Ni(001) on TiO2(110) (brookite structure) was studied in r²SCAN+rVV10 (remark: this method failed a lab check: a work of adhesion's change between two substrates), where its interface separation energy equals 1.56 J m-2, its work of adhesion Wad (at most 2γ_metal) equals 1.56 J m-2 and its wetting angle equals 118 deg. Measurements on Ni on TiO2 find a work of adhesion of 1.76 J/m² (liquid metal, sessile drop).

Within r²SCAN+rVV10, P63/mmc Hf(0001) on I41/a SrWO4(001), fit 2 is found to have a shortest nearest-neighbour distance across the interface of 2.04 Å and an interface dipole barrier of 1.52 eV.

Within r²SCAN+rVV10, a SrSe(100) [Fm-3m]/Sb2Te3(0001) [R-3m] junction is found to have a work of separation per unit area of 0.318 J m-2, a shortest nearest-neighbour distance across the interface of 3.54 Å and an interface dipole barrier of -0.261 eV.

a Tb/InAs(100) Schottky junction was studied in r²SCAN with HSE06 band edges (remark: this method failed a lab check: a barrier's change between two contacts on one III–V crystal; this method failed a lab check: a barrier's change between two nitrides or other such compounds on Si or Ge; 4f levels left out), where its ΦBn equals -0.689 eV and its ΦBp equals 0.938 eV.

Within r²SCAN+rVV10, MgCl2 on ZrNBr is found to have an interface binding energy of 10.8 meV Å⁻², a d_interlayer of 3.46 Å and an interfacial dipole step ΔV of -0.0270 eV.

Within r²SCAN+rVV10 with HSE06 band edges, SrMg(110) [Pm-3m]/Ca4P2O(001) [I4/mmm] (remark: this method failed a lab check: a barrier's change between two metals on one substrate) is found to have a ΦBn of 0.185 eV and a ΦBp of 1.85 eV.

Within DFT-r2SCAN, C54 TiSi2 in Fddd, orthorhombic is found to have a G-modulus of 122 GPa and a modulus of elasticity of 288 GPa. Measurements on it find a shear modulus of 115 GPa and a Young's modulus of 255.6 GPa (orthorhombic).

Within r²SCAN+rVV10 with HSE06 band edges, ZnS(100) [F-43m] on top of Y3TaO7(010) [C2221], coincidence cell 2 is found to have an Ev(ZnS) - Ev(Y3TaO7) of 0.692 eV and an Ec(ZnS) - Ec(Y3TaO7) of -0.969 eV.